Calculated properties

According to optB88-vdW//rev-vdW-DF2, the reaction Ni(NO)* → Ni* + NO* on Al-terminated Ni2Al3(10-11) (remark: this method puts whole depositions too far uphill; a ligand is bound by another atom than usual) has a reaction energy (each species adsorbed separately) of -1.13 eV.
At the PBE0-D3(BJ)/SMD//B3LYP-D4 level, Ge–Si bond cleavage in Ge(SiH3)2F-SiH3 (a cluster model of SiGe) by OH⁻ in aqueous solution (associative pathway, 3 additional explicit waters, etchant concentration 1 mol/L) (remark: this method missed its lab check; no saddle was found, so a constrained structure stands in for it) shows a Gibbs energy of the second transition state relative to the separated reactants (Ge-Si breaks, 25 °C) of 98.2 kJ/mol.